Computed values

In3Tl3TeS2 (P31m) by r²SCAN → computed least direct gap 1.03 eV, computed band gap with spin-orbit coupling 0.68 eV